DFT-HSE06 gives Cs2ZnSnTe4 in I-42m, no. 121 a lattice parameter a of 9.260 Å, a cell parameter along the c axis of 7.386 Å, a density ρ of 5.035 g/cm3, a ⟨dNN⟩ of 2.979 Å and a mean interatomic distance between tellurium and its 2 nearest neighbouring atoms of 2.752 Å.

DFT-r2SCAN gives the v_Cd⁰ defect in CsMg3CdAs3 in Pmm2, no. 25 (32-atom cell, from the pure elements) a defect formation energy of 2.3 eV.

DFT-HSE06 gives a (100)-oriented surface of La2NBi in P4/nmm, no. 129 (9.5 Å film) (remark: doubtful: this k-mesh is coarse for a metal) an E_vac − E_CBM of 2.2 eV.

DFT-HSE06 predicts that a neutral As vacancy in BaHfAs2 in R-3m (28-atom cell) has an average DOS within approximately ±0.4 eV of the Fermi level of 0.289 states/eV per atom.

HISS predicts that the La_i⁰ defect in La2TiIr4Ge3 in P-4m2, no. 115 (30-atom cell) (remark: doubtful: the average over energy may be far from the value at the Fermi level itself, and can even change the other way) has an average DOS within approximately ±0.4 eV of the Fermi level of 0.381 states/eV per atom.

DFT-PBEsol predicts that the Bi_Nb defect (site 3 of 3) in BaNb7O9 in P4/mmm, no. 123 (1 in 14) has a substitutional energy of 4.7 eV.

DFT-r2SCAN predicts that InAl3P2SbAs in Cm has a mh* (harmonic average over directions) of 0.256 m₀, a Hill-averaged shear modulus GH of 40.02 GPa, a VRH-averaged elastic modulus E of 101.1 GPa, an alloy formation enthalpy from the Cm parent compounds InAl3P2As2 and InAl3P2Sb2 of 0.249 meV atom⁻¹, a Poisson's ratio from the Hill-averaged bulk and shear moduli of 0.263 and a theoretical Vickers hardness (Hv, empirical model) of 6.044 GPa.

MACE-MPA-0 (machine-learned potential) gives RbZnAuTe2 in Cmme a Hill-averaged shear modulus GH of 3.72 GPa, a VRH-averaged elastic modulus E of 10.31 GPa, a highest zone-center phonon frequency of the computed cell of 189.2 cm⁻¹, a Poisson's ratio from the Hill-averaged bulk and shear moduli of 0.387, a vL (polycrystal) of 1.879 km/s and a polycrystalline shear wave velocity of 0.808 km/s.

DFT-r2SCAN gives the Ba_Sr defect in KSr2Nb3O9 in P-3m1, no. 164 (1 in 4) a substitutional energy of 0.0 eV.

DFT-HSE06 gives Ge2BiSb3Te8 in Cm, no. 8 a calculated E_gap of 0.4 eV.

DFT-HSE06 gives the v_Pd⁰ defect (5-fold site) in Ba2Pd3Ga4Sn in C222, no. 21 (30-atom cell) an average DOS within approximately ±0.4 eV of the Fermi level of 0.419 states/eV per atom.

DFT-PBEsol gives MoRuGe2 in P21, no. 4 a formation enthalpy of -0.2 eV atom⁻¹.